bare (110) face of NiAl, surface Ni atom (bonded to H, 6 Al and 4 Ni; 0.2 Å below the adsorbate-free surface's top heavy atom; one of 2 alike) beside reacted AsH3 (split into AsH (on Al and Ni) and 2 × H (on Ni)), coverage 1.08 per nm² by RPBE ΔSCF on r²SCAN+rVV10 geometries (remark: its lab check passed, but had no case like this; other products may be lower) → binding energy E_b of the nickel 2p3/2 level with respect to the Fermi energy after calibration to one experimental line 852.73 eV, Ni 2p3/2 binding energy shift relative to the substrate peak -0.14 eV
clean NiSi(010) surface (indexed in Pnma with b as the shortest axis), surface Ni atom (bonded to 4 Si, and to Cl of the adsorbate; 0.2 Å above the adsorbate-free surface's top heavy atom) beside reacted TaCl5 (split into Cl3Ta (on Ni and Si) and 2 × Cl (on Si)), coverage 0.89 per nm² by RPBE ΔSCF on r²SCAN+rVV10 geometries (remark: its lab check passed, but had no case like this; the thin slab distorts; the surface is metastable, as it has a lower form; its calibration, in a metal, may not carry over; other products may be lower) → binding energy E_b of the nickel 2p3/2 level with respect to the Fermi energy after calibration to one experimental line 852.85 eV
clean Ru(0001), Ni atom (in C3NiO3; bonded to 3 C, and to 3 Ru of the surface) of the adsorbed product of the step Ni(CO)4 → Ni(CO)3* + CO*, coverage 0.99 per nm² by PBEsol ΔSCF on r²SCAN+rVV10 geometries (remark: its lab check passed, but had no case like this; its calibration, in a metal, may not carry over; the product may have lower forms; less sure for a transition metal in a compound) → binding energy E_b of the nickel 2p3/2 level with respect to the Fermi energy after calibration to one experimental line 852.66 eV
clean Ni(111) by PBEsol ΔSCF on r²SCAN+rVV10 geometries (remark: its calibration, in a metal, may not carry over) → bulk Ni 2p3/2 BE (interior line, vs. E_F, calibrated to one measured peak) 852.10 eV